{"formula": "clean (0001) surface of β-Si₃N₄", "case": "surface N atom (bonded to 2 Si, and to Si of the adsorbate; 0.1 Å below the adsorbate-free surface's top heavy atom; one of 2 alike) beside intact adsorbed Si2Cl6, θ = 0.67 nm⁻²", "xc": "PBEsol ΔSCF on r2SCAN+rVV10 geometries", "remark": "its lab check passed, but had no case like this; the surface is metastable, as it has a lower form; partly dissociated, with a bond stretched by over 18%; at best metastable, as a reacted form is lower", "binding energy Eb of the nitrogen 1s level with respect to the vacuum level of the surface without adsorbates (calibrated to one measured line) [eV]": 402.96, "ΔBE(N 1s) vs. the substrate peak [eV]": 0.15}
{"formula": "hydroxylated monoclinic ZrO2(001), with 7.5 bridging OH per nm²", "case": "N atom (in C8H24N4Ta; bonded to 2 C and Ta; one of 2 alike) of the adsorbed product of the step O-H* + Ta(NMe2)5 → O-Ta(NMe2)4* + HNMe2, coverage 0.93 per nm²", "xc": "PBEsol ΔSCF on r2SCAN+rVV10 geometries", "remark": "its lab check passed, but had no case like this; the product may have lower forms", "binding energy Eb of the nitrogen 1s level with respect to the vacuum level of the surface without adsorbates (calibrated to one measured line) [eV]": 402.92}
{"formula": "hydroxylated (001) face of monoclinic-phase HfO₂ bearing 7.6 bridging OH groups per square nanometer", "case": "N atom (in C2H6HfN; bonded to 2 C and Hf) of the adsorbed product of the step O-H* + (O)2Hf(NMe2)2* → (O)3Hf(NMe2)* + HNMe2 (earlier: Hf(NMe2)4 binds at O-H and loses NMe2 as HNMe2, then the grafted group loses NMe2 as HNMe2 to another O-H), θ = 0.95 nm⁻²", "xc": "PBEsol ΔSCF on r2SCAN+rVV10 geometries", "remark": "its lab check passed, but had no case like this; the product may have lower forms", "binding energy Eb of the nitrogen 1s level with respect to the vacuum level of the surface without adsorbates (calibrated to one measured line) [eV]": 402.48}
{"formula": "clean AlN(101̄0) slab", "case": "N atom (bonded to 2 C and Si, and to Al of the surface) of intact adsorbed SiH3(NiPr2), θ = 1.08 nm⁻²", "xc": "r2SCAN ΔSCF on r2SCAN+rVV10 geometries", "remark": "its lab check passed, but had no case like this; at best metastable, as a reacted form is lower", "binding energy Eb of the nitrogen 1s level with respect to the vacuum level of the surface without adsorbates (calibrated to one measured line) [eV]": 404.83, "ΔBE(N 1s) vs. the substrate peak [eV]": 3.72, "initial-state contribution to the N 1s core-level shift relative to the substrate peak [eV]": 3.40, "final-state component of the N 1s CLS (referenced to the substrate line) [eV]": 0.32}
{"formula": "(101)-oriented α-cristobalite SiO₂ with 4.9 × 10¹⁴ surface F atoms/cm²", "case": "N atom (bonded to 2 C and Hf, and to Si of the surface) of intact adsorbed Hf(NEtMe)4, θ = 0.61 nm⁻²", "xc": "HSE06 ΔSCF on r2SCAN+rVV10 geometries", "remark": "its lab check passed, but had no case like this", "binding energy Eb of the nitrogen 1s level with respect to the vacuum level of the surface without adsorbates (calibrated to one measured line) [eV]": 405.14}